DFT results

wurtzite-derived beryllium silicon nitride, -1% isotropic strain within the (010) plane by LDA -> theoretical energy gap 4.97 eV
indium selenochloride in P3m1, trigonal by LDA (remark: doubtful: it relaxed to a cell whose proportions differ from the given one's by over 8%) -> orientationally averaged effective hole mass (harmonic average) 0.454 mₑ
Cd1 Ir1 O5 Sr2 in Immm, orthorhombic by r²SCAN -> density 7.103 g/cc, average distance from each atom to its closest neighbor 2.174 Å, lattice parameter along the a axis 3.758 Å, b-axis length 6.011 Å, cell parameter along the c axis 11.59 Å, mean distance d_avg of the 6 nearest atoms from the Ir site 1.988 Å
Ni1 O3 V1 in R-3, rhombohedral by GGA-PBEsol (remark: doubtful) -> enthalpy of formation -1.77 eV atom⁻¹
gallium monoarsenide in P6₃/mmc, hexagonal, lattice fixed to that of AlAs by GFN1-xTB (tight binding) (remark: doubtful: it relaxed to a cell whose proportions differ from the given one's by over 8%) -> bulk modulus B 132 GPa [experiment: unstrained GaAs (F-43m): bulk modulus 75.5 GPa]
Al4 Cu1 Ni2 in R3m, rhombohedral by HSE06 -> density of electronic states g(E) within roughly 0.2 eV on either side of the Fermi level 0.319 states/eV per atom
Al3 As2 B1 P2 in Pm, monoclinic by HSE06@PBE -> theoretical energy gap 1.40 eV
Ag3 Cu2 Ni2 in C2/m, monoclinic by GGA-PBEsol -> cell volume per atom 13.3 Å³/atom
Al4 Ir1 Rh3 in P4/mmm, tetragonal, at 10 gigapascals by TM -> cell volume per atom 12.7 Å³/atom
Ta3Ru4Zn in R-3m, on the lattice of V3Ru4Zn by optB86b-vdW -> density of electronic states g(E) within roughly 0.2 eV on either side of the Fermi level 0.316 states/eV per atom
Ta2MoS2Se4 in P3m1 by PET-OMat-S (machine-learned potential) (remark: doubtful: it includes the strain energy of another functional's geometry) -> enthalpy of formation -0.79 eV atom⁻¹
Si2SSe3 in C2/m, C2/m order with 0% unlike pairs by rVV10 -> enthalpy of formation -0.43 eV atom⁻¹